| compound | system | method | remark | result |
|---|---|---|---|---|
| single Si atom interacting with a perfect free-standing graphene monolayer | - | r2SCAN+rVV10 | r2SCAN+rVV10 missed the one such barrier measured; bonds of the sheet break open; the atom probably desorbs more easily than it passes; assumes that the spin changes freely | barrier to pass through the sheet from where it lands 6.59 eV |
| CH3C(C)C(CH)CH3* → CH3C(C)C(C)CH3* + H* on Al/Ru-terminated RuAl(110) | - | optB88-vdW//rev-vdW-DF2 | not checked against measurements | reaction energy (each species adsorbed separately) -0.30 eV |
| amorphous In-Ga-Zn oxide (In:Ga:Zn = 1:3:2) | O atom (bonded to 2 Ga and 2 Zn; to 2 Ga and 1 Zn without the defect; 3.16 Å from the defect) at an O vacancy holding one H (charge +1; as H on metal; the missing O was bonded to 2 In, 1 Ga and 1 Zn; nearest metals In at 2.0 Å, Zn at 2.1 Å, In at 2.4 Å, Ga at 3.0 Å and Ga at 3.3 Å) | LAK on r2SCAN geometries | such values missed their lab check; a learned potential made the glass; the sign means little, as η is near 1 | quadrupole coupling C_Q of ¹⁷O -1.50 MHz |
| amorphous GaZnO_x (Ga/Zn = 2/1) | Zn atom (with a share of the trapped electrons; neighbours O at 2.10, 2.12 and 2.14 Å; nearest metal Ga at 2.43 Å; 4.0 Å from the defect) at interstitial H (charge -1; as a hydroxyl; nearest metals Ga at 2.4 Å, Zn at 2.7 Å, Ga at 2.8 Å, Ga at 3.0 Å and Ga at 3.0 Å) | HSE06 ΔSCF on r2SCAN geometries | not checked against measurements; a learned potential made the glass; metals trap two of the electrons; without the cell's charged background, about 0.2 eV higher per unit of positive charge | core-level Zn 2p binding-energy shift (relative to its element's mean in the defect-free film) 0.12 eV |